Calculations on an O-vacancy defect with SH added, near the a-SiO2/a-InGaZnO4 heterointerface (1.3 Å into the a-InGaZnO4 from interface 1) with r2SCAN (remark: one site in one model; a lower structure may be missing; the passivant doesn't stay bonded at the defect; includes a wider rearrangement of the stack; an unsure charge correction; not checked against measurements) yield a SH binding energy E_b (free-radical reference, E_F at the a-InGaZnO4 VBM, positive = bound) of 5.00 eV and a binding energy with respect to the gas-phase SH radical (positive when bound) for a Fermi level in the middle of the amorphous InGaZnO4 band gap of 2.74 eV.

With HSE06, we obtain for a three-N-backbonded Si dangling bond plus SH near the interface between Si3N4 and the polar faces of GaN (depth 1.0 Å in a-Si3N4 from interface 2 with the N face (000-1) of GaN) (remark: one site in one model; the site was built around H, so may be tight; a lower structure may be missing; the passivant doesn't stay bonded at the defect; the defect moves or rebonds away from this site; not checked against measurements) a binding energy of SH (positive for bound) referenced to the free SH radical, E_F at the valence-band maximum of GaN of 6.19 eV.

Calculations on an As dangling bond backed by one each of As, Ga and In, with a SH group added, near the interface of Al2O3 on As-terminated In0.5Ga0.5As(001) (0.9 Å beneath the top (001) surface of In0.5Ga0.5As, As-terminated, in contact with Al2O3, interface 1) with r2SCAN (remark: one site in one model; the site was built around H, so may be tight; a lower structure may be missing; the passivant also bonds to other atoms; not checked against measurements) yield a binding energy of SH (positive for bound) referenced to the free SH radical, E_F at the valence-band maximum of In0.5Ga0.5As of 2.18 eV, a binding energy (positive if bound) relative to a free SH radical, Fermi level at mid-gap of In0.5Ga0.5As of 2.08 eV and a SH dissociation energy to the free SH radical, Fermi level at the conduction-band edge of In0.5Ga0.5As of 1.98 eV.